Calculated properties

formula  system  method  remark  s-like net spin within the atom's PAW radius [electrons]  on-site p spin magnetisation within the PAW radius [electrons]  atomic d spin population ρ_d within the PAW radius [electrons]
amorphous InGaZnO4  Ga atom (neighbours O at 1.79, 1.83 and 1.88 Å; nearest metal Zn at 2.91 Å; 1.81 Å from the defect) at an O vacancy (charge +1; the missing O was bonded to 1 In, 1 Ga and 1 Zn; nearest metals Ga at 1.8 Å, In at 2.1 Å, Zn at 2.7 Å, Zn at 3.0 Å and Ga at 3.4 Å)  HSE06 on r2SCAN geometries  a learned potential made the glass; this form is never the stable one in HSE06  0.043  0.061  0.016